DFT results

1. gas-phase dissociation 1-C4F8⁻ → CF3CFCFCF2⁻ + F, parent molecule: octafluoro-1-butene: ωB97M-V//ωB97X-D3(BJ) (remark: not checked against measurements) reaction energy for dissociation at 0 K 2.84 eV
2. gas-phase dissociation TiCpF2⁺ → TiCpF + F⁺: ωB97M-V//ωB97X-D3(BJ) (remark: not checked against measurements) reaction energy for dissociation at 0 K 15.70 eV
3. the gas-phase dissociation Mo(tBu)F5⁻ → MoF5⁻ + tBu: ωB97M-V//ωB97X-D3(BJ) (remark: not checked against measurements) reaction energy for dissociation at 0 K 1.05 eV
4. dissociation of InCl₃(CO)⁺ into InCl₃ and CO⁺ in the gas phase: ωB97M-V//ωB97X-D3(BJ) (remark: not checked against measurements) reaction energy for dissociation at 0 K 3.92 eV
5. gas-phase dissociation GaMe2(nPr)⁺ → GaMe2⁺ + nPr: ωB97M-V//ωB97X-D3(BJ) (remark: not checked against measurements) reaction energy for dissociation at 0 K 0.89 eV
6. gas-phase dissociation InMe2(OSiMe3)⁻ → InMe2 + OSiMe3⁻: ωB97M-V//ωB97X-D3(BJ) (remark: not checked against measurements) reaction energy for dissociation at 0 K 2.01 eV
7. the gas-phase dissociation SnCp⁻ (rearranged) → Sn⁻ + Cp: ωB97M-V//ωB97X-D3(BJ) (remark: not checked against measurements) reaction energy for dissociation at 0 K 2.01 eV
8. gas-phase dissociation Sb(CF3)2⁺ (rearranged) → Sb(CF3)⁺ + CF3: ωB97M-V//ωB97X-D3(BJ) (remark: not checked against measurements) reaction energy for dissociation at 0 K 2.63 eV
9. cleavage of free SiFClI⁺ into SiClI and F with the charge retained on the F fragment: ωB97M-V//ωB97X-D3(BJ) (remark: not checked against measurements) reaction energy for dissociation at 0 K 14.23 eV
10. gas-phase dissociation AlMePh⁺ → AlMe + Ph⁺: ωB97M-V//ωB97X-D3(BJ) (remark: not checked against measurements) reaction energy for dissociation at 0 K 4.36 eV
11. the gas-phase dissociation SnMe3(iPr)⁺ → SnMe3⁺ + iPr: ωB97M-V//ωB97X-D3(BJ) (remark: not checked against measurements) reaction energy for dissociation at 0 K 1.16 eV
12. the gas-phase dissociation Si(OH)(OtBu)⁺ → Si(OtBu) + OH⁺: ωB97M-V//ωB97X-D3(BJ) (remark: not checked against measurements) reaction energy for dissociation at 0 K 9.89 eV